DFT results

[r2SCAN] AuS₃ScSr (P2₁/m): elastic constant C11 = 88.8 GPa, elastic constant C12 = 40.2 GPa, elastic constant C13 = 37.2 GPa, elastic constant C22 = 132 GPa, elastic constant C23 = 31.4 GPa, elastic constant C33 = 76.1 GPa
[r2SCAN] F₆PuRb₂ (P3̄m1): enthalpy of formation = -3.5 eV/atom